First-principles data

| compound | symmetry | functional | theoretical direct band gap [eV] | theoretical E<sub>g</sub>^SOC [eV] |
|---|---|---|---|---|
| Lu<sub>2</sub>ZnO<sub>4</sub> | C2/m | DFT-HSE06 | 4.40 | 4.35 |